Mg$_3$N$_4$U (space group #139) | GGA-PBE | calculated band gap E$_g$: 1.08 eV
Fe$_2$MnS$_4$ (space group #7) | r²SCAN | cell volume per atom: 21.5 Å³ per atom
U3O8 (space group P-62m) | r²SCAN+rVV10 | modulus of rigidity (G): 54 GPa | Young's modulus (Y): 148 GPa; vs measured: U3O8 (Amm2): Young's modulus = 172.2 GPa (293 K)
Ac$_2$CoMnO$_6$ (space group #12) | r²SCAN+U fit to orders, Monte Carlo | Curie point from a fit to magnetic orderings: 350 K
Li$_2$PtS$_3$ (space group #12) | r²SCAN+rVV10 | ΔH$_f$: -0.93 eV/atom
H$_2$OSi (space group #80) | r²SCAN+D4 | calculated minimum direct band gap: 5.91 eV
KPtTe (space group #51) | r²SCAN+rVV10 | cell volume per atom: 30.9 Å³ per atom
OsPa$_4$Te$_3$ (space group #229) | r²SCAN | D$_{calc}$: 12.21 g/cm^3 | signed distance to the hull of all other phases (positive above): 413 meV per atom | energy of cohesion: 5.40 eV/atom | density of states at the Fermi level: 1.52 per eV per atom